DFT results

formula	space group	functional	result
C<sub>17</sub>H<sub>16</sub>O<sub>2</sub>	P2<sub>1</sub>	r2SCAN+rVV10	effective mass of electrons 13.00 mₑ
RbTlMnCl4	P21/m	r2SCAN+U+rVV10	electron mass 4° off the [101] direction 0.79 mₑ; effective mass m<sub>n</sub>* for electrons 20° away from the a axis 0.98 mₑ; electron effective mass m<sub>e</sub>* along the b direction 2.4 mₑ